Computed values

[PBEsol] orthorhombic CN (Pnnm, No. 58), -1% uniaxial strain along [010]: V/N = 6.1 Å3/atom
[r2SCAN] tetragonal ordered Ga₀.₆In₀.₄Bi (I4̄m2, No. 119): V/N = 34.6 Å3/atom